crystal  space group  case  method  remark  result
Si₅S₆  C2/m  -  DFT-HSE06  -  N(E) within ~0.4 eV of EF 0.238 states/eV per atom
SrCoNiP₂  F222  I4̄m2-ordered  DFT-PBEsol  -  N(E) within ~0.4 eV of EF 0.822 states/eV per atom; highest spin moment of any atom 0.000 Bohr magnetons
VMo₂Si₃C₆  P3m1  +1% uniaxial deformation along [11̄00]  DFT-HSE06  -  N(E) within ~0.4 eV of EF 0.203 states/eV per atom
D8m pentatungsten trisilicide  -  biaxially strained by +0.8% in the (110) plane  DFT-PBEsol  -  N(E) within ~0.4 eV of EF 0.582 states/eV per atom; strain energy 2.978 meV per atom; half-trace of the in-plane stress tensor (compression negative) 3.988 GPa
MoPt₃NiSi₇  Pmm2  -  DFT-r2SCAN  -  N(E) within ~0.4 eV of EF 0.478 states/eV per atom
La₄Pd₃Rh  P1̄  P1 configuration, 50% heteroatomic pairs  mBEEF  -  N(E) within ~0.4 eV of EF 0.686 states/eV per atom
NbFe₂Co₈  C2/m  -  DFT-PBEsol  -  N(E) within ~0.4 eV of EF 1.171 states/eV per atom; near-EF spin polarization -28.95 %; highest spin moment of any atom 2.429 Bohr magnetons
Ti₃RhCo₄Ir₄  P2/m  -  DFT-r2SCAN  -  N(E) within ~0.4 eV of EF 0.706 states/eV per atom; near-EF spin polarization -34.07 %; highest spin moment of any atom 1.841 Bohr magnetons
La₈Sb₃As₂S₃  C2/m  +1% uniaxial deformation along [001]  optB88-vdW  -  N(E) within ~0.4 eV of EF 0.402 states/eV per atom
L10 PtV  -  -  LAK  -  N(E) within ~0.4 eV of EF 0.739 states/eV per atom
Cd₅Al₂  C2/c  using the Ag₅Al₂ cell parameters  AM05  -  N(E) within ~0.4 eV of EF 0.333 states/eV per atom
BaCaRu₂O₆  Pmn2₁  under 7.5 GPa pressure  DFT (LDA)  -  N(E) within ~0.4 eV of EF 0.801 states/eV per atom
Ti2Co3NiAl10  Amm2  +0.8% uniaxial strain along [010]  DFT-HSE06  -  N(E) within ~0.4 eV of EF 0.289 states/eV per atom; strain energy 0.736 meV per atom; uniaxial tensile stress (negative in compression) 2.120 GPa
Cu₄Al  P2₁3  -  v2-sregTM  doubtful  N(E) within ~0.4 eV of EF 0.307 states/eV per atom
Ba3Sr3Pb2SbGe3  C2  -  rev-vdW-DF2  -  N(E) within ~0.4 eV of EF 0.545 states/eV per atom
Nb₃Ru₅Ni₄  Pmmm  biaxially strained by -2% in the (100) plane  DFT-PBEsol  -  N(E) within ~0.4 eV of EF 0.827 states/eV per atom; strain energy 13.69 meV per atom; half-trace of the in-plane stress tensor (compression negative) -8.542 GPa
TiRuSi  Pnma  biaxially strained by -3% in the (001) plane  DFT-PBEsol  -  N(E) within ~0.4 eV of EF 0.557 states/eV per atom; strain energy 19.34 meV per atom; half-trace of the in-plane stress tensor (compression negative) -7.856 GPa
CoIrSb2O8  P-1  -1.5% biaxial strain in the (010) plane  DFT-r2SCAN  -  N(E) within ~0.4 eV of EF 0.388 states/eV per atom; strain energy 2.734 meV per atom; half-trace of the in-plane stress tensor (compression negative) -2.517 GPa
Ti2W2SSe7  P3m1  -  SOGGA  -  N(E) within ~0.4 eV of EF 0.299 states/eV per atom
InSb  Cmcm  -1% biaxial strain in the (100) plane  DFT-HSE06  -  N(E) within ~0.4 eV of EF 0.320 states/eV per atom
Sn₃Si₅C₆Ge₂  P3m1  -  DFT-HSE06  -  N(E) within ~0.4 eV of EF 0.090 states/eV per atom
Cr₃Mo₃Sn₂  R3̄  -  DFT-PBEsol  -  N(E) within ~0.4 eV of EF 0.807 states/eV per atom; GH 103.6 GPa; Hill-averaged Young's modulus 269.2 GPa; C11 356.8 GPa; C12 151.1 GPa; C13 164.8 GPa
Hg₂Sn₄Se₅Te  P3m1  -  OFR2  -  N(E) within ~0.4 eV of EF 0.362 states/eV per atom
Pb7SiC4  P3m1  at 8 GPa  rVV10  -  N(E) within ~0.4 eV of EF 0.345 states/eV per atom
Ir₂Rh₄Al₃Ga₃  Pmmm  +2.4% uniaxial deformation along [100]  r2SCAN+SOC  doubtful: the average over energy may be far from the value at the Fermi level itself, and can even change the other way  N(E) within ~0.4 eV of EF 0.313 states/eV per atom
ordered Ba₀.₅Sr₀.₅Ga  C2  -  AM05  -  N(E) within ~0.4 eV of EF 0.760 states/eV per atom
AuCu₅  Pmmn  -  TM  -  N(E) within ~0.4 eV of EF 0.305 states/eV per atom
Ti₂ZrMoSe₈  C2/m  biaxially strained by -1.5% in the (100) plane  rVV10  -  N(E) within ~0.4 eV of EF 0.486 states/eV per atom; near-EF spin polarization 11.88 %; highest spin moment of any atom 0.916 Bohr magnetons; strain energy 3.334 meV per atom; half-trace of the in-plane stress tensor (compression negative) -1.576 GPa
MoFeIrPb  R3m  -  r2SCAN-L  -  N(E) within ~0.4 eV of EF 0.834 states/eV per atom; highest spin moment of any atom 2.769 Bohr magnetons
NbNi₂Al₈  Immm  biaxially strained by +4.5% in the (100) plane  DFT-PBEsol  doubtful: the average over energy may be far from the value at the Fermi level itself, and can even change the other way  N(E) within ~0.4 eV of EF 0.327 states/eV per atom
HfSi3Se8  C2/m  -  DFT-PBEsol  -  N(E) within ~0.4 eV of EF 0.252 states/eV per atom
Au9AgIn2  I4/mmm  I4/mmm order with 67% unlike pairs  vdW-DF2  -  N(E) within ~0.4 eV of EF 0.325 states/eV per atom